Calculated properties

DFT (PBEsol) run on CsZnSbBr5Cl (space group P1, No. 1) finished: G_VRH = 4.72 GPa, aggregate Young's modulus Y (VRH) = 12.71 GPa, maximum zone-centre vibrational frequency of the computational cell = 218.5 1/cm, ΔE_mix vs. P312 CsZnSbCl6 and P312 CsZnSbBr6 = -0.246 meV/atom, ν (Hill average) = 0.345, longitudinal wave velocity of the polycrystalline aggregate = 2.298 km s⁻¹
MACE-MPA-0 (machine-learned potential) run on Ba3CaIr2Ag2N2 (space group Fmmm, No. 69) finished: G_VRH = 22.39 GPa, aggregate Young's modulus Y (VRH) = 57.66 GPa, maximum zone-centre vibrational frequency of the computational cell = 560.7 1/cm, ΔE_mix vs. P4/mmm Ba2IrAgN and P4/mmm Ca2IrAgN = 33.78 meV/atom, ν (Hill average) = 0.287, longitudinal wave velocity of the polycrystalline aggregate = 3.244 km s⁻¹
DFT (PBEsol) run on Na2AcYTeS3 (space group Pm, No. 6) finished: G_VRH = 21.41 GPa, aggregate Young's modulus Y (VRH) = 53.79 GPa, maximum zone-centre vibrational frequency of the computational cell = 253.8 1/cm, ΔE_mix vs. P2/m Na2AcYS4 and P2/m Na2AcYTe4 = 6.563 meV/atom, ν (Hill average) = 0.256, longitudinal wave velocity of the polycrystalline aggregate = 3.756 km s⁻¹
DFT (PBEsol) run on Hg3MoN4 (space group Pmn21, No. 31) finished: G_VRH = 24.66 GPa, aggregate Young's modulus Y (VRH) = 69.08 GPa, ν (Hill average) = 0.401, longitudinal wave velocity of the polycrystalline aggregate = 3.847 km s⁻¹, transverse elastic wave velocity in the polycrystal = 1.565 km s⁻¹
SevenNet-0 (machine-learned potential) run on In3BP3As (space group R3m, No. 160) finished: G_VRH = 17.34 GPa, aggregate Young's modulus Y (VRH) = 47.27 GPa, second-order elastic constant C11 = 76.66 GPa, second-order elastic constant C12 = 50.08 GPa, second-order elastic constant C13 = 37.88 GPa, second-order elastic constant C33 = 115.2 GPa
DFT (PBEsol) run on hexagonal Na3Sb (space group P63/mmc) finished: G_VRH = 13.06 GPa, aggregate Young's modulus Y (VRH) = 32.46 GPa, second-order elastic constant C11 = 44.43 GPa, second-order elastic constant C12 = 15.66 GPa, second-order elastic constant C13 = 4.80 GPa
PET-MAD-S 1.6 (machine-learned potential) run on MgZn2Se3 (space group P63mc) finished: G_VRH = 23.70 GPa, aggregate Young's modulus Y (VRH) = 62.20 GPa, second-order elastic constant C11 = 89.17 GPa, second-order elastic constant C12 = 40.46 GPa, second-order elastic constant C13 = 33.12 GPa, second-order elastic constant C33 = 105.5 GPa
SevenNet-0 (machine-learned potential) run on LuSnSbO6 (space group P312) finished: G_VRH = 65.53 GPa, aggregate Young's modulus Y (VRH) = 169.5 GPa, second-order elastic constant C11 = 262.5 GPa, second-order elastic constant C12 = 126.2 GPa, second-order elastic constant C13 = 91.90 GPa, second-order elastic constant C33 = 150.1 GPa